crystal	symmetry	theory	remark	result
BaMg6AgAu3	Amm2	DFT-r2SCAN	-	density 6.790 g/cm^3; average nearest-neighbor distance 2.834 Å; cell length a 4.416 Å; cell length b 7.965 Å; lattice constant c 13.65 Å; mean separation ⟨d⟩ between silver and its 8 closest neighbors 2.909 Å
BaSrCo4P8	P4/mmm	DFT-r2SCAN	-	density 5.014 g/cm^3; average nearest-neighbor distance 2.303 Å; cell length a 6.577 Å; lattice constant c 5.424 Å; mean separation ⟨d⟩ between barium and its 24 closest neighbors 3.469 Å; mean separation ⟨d⟩ between strontium and its 24 closest neighbors 3.466 Å
TiAlIr2Co8	P-4m2	DFT-r2SCAN	doubtful	density 10.67 g/cm^3; average nearest-neighbor distance 2.452 Å; mean separation ⟨d⟩ between titanium and its 16 closest neighbors 2.775 Å; mean separation ⟨d⟩ between aluminum and its 16 closest neighbors 2.769 Å
Ti3MoGe8	Pm	DFT-r2SCAN	-	density 6.866 g/cm^3; average nearest-neighbor distance 2.621 Å; cell length a 6.327 Å; cell length b 3.523 Å; lattice constant c 8.925 Å; conventional-cell β 93.92 deg
VFe2Pb3	Cmmm	DFT-r2SCAN	-	density 10.33 g/cm^3; average nearest-neighbor distance 2.762 Å; cell length a 5.454 Å; cell length b 9.905 Å; lattice constant c 4.666 Å; mean separation ⟨d⟩ between lead and its 6 closest neighbors 2.822 Å
Nb2TeS2	Cm	DFT-PBEsol	-	density 6.164 g/cm^3; average nearest-neighbor distance 2.515 Å; cell length a 14.45 Å; cell length b 3.283 Å; lattice constant c 9.944 Å; conventional-cell β 120.4 deg
Cu3AlIn2Se6	C2	rVV10	-	density 5.431 g/cm^3; average nearest-neighbor distance 2.552 Å; cell length a 12.53 Å; cell length b 5.803 Å; lattice constant c 8.058 Å; conventional-cell β 106.0 deg
ordered InP0.8Sb0.2	I-4	DFT-r2SCAN	-	density 4.970 g/cm^3; average nearest-neighbor distance 2.584 Å; cell length a 9.528 Å; lattice constant c 6.035 Å; mean separation ⟨d⟩ between phosphorus and its 4 closest neighbors 2.570 Å